{"formula": "bare β-Si3N4(0001)", "case": "surface Si atom (bonded to 3 N, and to C of the adsorbate; 0.2 Å below the adsorbate-free surface's top heavy atom) beside reacted dicobalt hexacarbonyl tert-butylacetylene (split into C12H9Co2O6 (on N and Si) and H (on N)), coverage 0.67 per nm²", "xc": "r²SCAN+rVV10", "remark": "the surface is metastable, as it has a lower form; other products may be lower", "minimum bond distance r_min(Si–N) [angstrom]": 1.73, "longest Si–N bond [angstrom]": 1.79, "surface–adsorbate Si–C bond length [angstrom]": 1.78}